We ran MACE-MPA-0 (machine-learned potential) on TaPt2Ni (I4/mmm) and found that its elastic Debye temperature is 340.4 K.